Calculated properties

ZrTeHI in R3m, sheet, 1 layer | r2SCAN meta-GGA (remark: doubtful) | electron affinity 2.74 eV
Mg2RuH6 (111) in No. 225, 15.2 Å thick layer | vdW-DF-C09 | electron affinity 2.24 eV
BaCF in C2/m, (010) surface, 8.7 Å film | HSE06 hybrid DFT | electron affinity 0.79 eV
HfSn2S4Se2 in C2/m, sheet, 2 layers | r2SCAN+rVV10 | electron affinity 5.56 eV
Li2SnO3 in Cmc21, (100) surface, 15.1 Å film | r2SCAN+rVV10 | electron affinity 3.79 eV
Lu2S2Te (010) in No. 71, 5.2 Å thick layer | HSE06 hybrid DFT | electron affinity 2.91 eV
HfNiGe (110) in No. 216, 12.3 Å thick layer | r2SCAN meta-GGA | electron affinity 4.00 eV
YGaI4 in No. 12, two-dimensional structure, 3L | r2SCAN+rVV10 | electron affinity 3.93 eV
sodium hexachloropalladate in No. 148, two-dimensional structure, 3L | HSE06+D3 | electron affinity 5.75 eV
KVSe2 (11-20) in No. 194, 6.9 Å thick layer | r2SCAN meta-GGA (remark: doubtful: the cells may differ in a second way, such as a distortion that only some of them made, so their differences needn't come from the stated change) | electron affinity 2.74 eV
YScIn2N4 (100) in No. 119, 4.7 Å thick layer | GGA-PBEsol | electron affinity 3.06 eV
HfZrSnSe6 in R3, sheet, 1 layer | GGA-PBEsol | electron affinity 5.70 eV
Cs4RuO4 (001) in No. 87, 11.8 Å thick layer | r2SCAN+D3(BJ)-ATM (remark: not the ground state) | electron affinity 1.47 eV
Cs2RbGaF6 (110) in No. 225, 9.7 Å thick layer | r2SCAN meta-GGA | electron affinity 1.34 eV
In5P2AsSb2 (100) in No. 44, 8.7 Å thick layer | HISS | electron affinity 3.71 eV
VSnPtSe6 in No. 8, two-dimensional structure, layer count 1 | r2SCAN+D3(BJ) (remark: doubtful) | electron affinity 5.10 eV